First-principles data

transition-state theory on optB88-vdW//r2SCAN+rVV10 gives the reaction O-H* + Ru(PhEt)(Et-chd) → O-Ru(PhEt)(Et-chd·H)* (Ru(PhEt)(Et-chd) = (1-ethyl-1,4-cyclohexadiene)(ethylbenzene)ruthenium) at a full inhibitor layer of bis(dimethylamino)dimethylsilane (bound by SiMe2(NMe2)2 + H* → SiC4H12N* + C2H7N; 0.7 per nm²) on amorphous SiO2 with a methylated surface, used as a model of SiOCH, having 2.8 Si-CH3 and 1.4 OH per square nanometer (A = 1.45 nm², P = 10 Pa) (remark: not checked against measurements; one patch of a glass that a learned potential made; the product can fall back, so it assumes a further step that takes 1 s; the slab may have a lower form; with estimated vibrations) a log10 of net reaction events per site per second at 150 °C, disregarding competing reactions of -12.7, a log10 of net reaction events per site per second at 250 °C, disregarding competing reactions of -12.9 and a log10 of net reaction events per site per second at 350 °C, disregarding competing reactions of -13.4.